DFT results

AsIrSr (P6<sub>3</sub>/mmc) / r2SCAN / D(E) averaged from about 0.2 eV below to about 0.2 eV above E<sub>F</sub> 0.763 states/eV per atom / direction-averaged Drude plasma frequency 5.080 eV / basal-plane Drude plasma energy ħω_p 6.088 eV / intraband plasma frequency ω<sub>p</sub> (E ∥ c) 1.809 eV / orientationally averaged ρλ figure of merit 11.88 10⁻¹⁶ Ω m² / basal-plane ρλ 8.479 10⁻¹⁶ Ω m²